First-principles data

CrAuSe4 (P2/m), Mo substituting for Cr, 1 in 4 / HSE (remark: doubtful: it includes the strain energy of another functional's geometry) / energy of substitution: 1.0 eV